Formula  Space group  Method  Volume [Å³/atom]
tetragonal ordered In1.5Ga0.5S3  I4_1/amd, #141  r²SCAN  22.8